Calculated properties

Calculations on a triclinic Ta₆S(001) slab (P1̄, #2) with the study of adsorption in BEEF-vdW (on RPBE's structures) yield a Bayesian error estimate σ for the adsorption energy of hydrogen (BEEF-vdW) of 0.06 eV. With r2SCAN, we obtain for a triclinic RuCd₃Hg₈Te₁₂(110) slab (P1, #1) a specific surface energy of 0.2 J m⁻². With r2SCAN+rVV10, we obtain for tetragonal Ga₇Sr₂Ge (P4̄m2, #115) a shear modulus G of 29 GPa and a modulus of elasticity in tension of 74 GPa. With r2SCAN, we obtain for cubic Ba₃SO₆ (Fm3̄m, #225) a net magnetization of 0.0 Bohr magnetons per atom. Calculations on gold at the beryllium position in tetragonal ZnBeSi₂As₄ (I4̄, #82) with the study of a defect (r2SCAN, against HSE06's band edges) yield a formation energy of the defect with the Fermi level at mid-gap, under growth conditions that favour it of 0.76 eV and a formation energy of the defect on its preferred site (Fermi level at midgap, most favourable chemical potentials) of 0.76 eV. With r2SCAN+rVV10, we obtain for a monoclinic TiHf₂O₆(311) slab (P2₁/c, #14) a specific surface energy of 1.5 J m⁻². With r2SCAN, we obtain for CaLaAlO4 (Cmcm) a formation enthalpy of -3.5 eV atom⁻¹. Calculations on Rb2Ca2(SO4)3 (P213) with DD-r2SCANH with spin-orbit coupling yield a difference between the lowest direct and fundamental band gaps (E_dir − E_g) in DD-r2SCANH of 0.00 eV.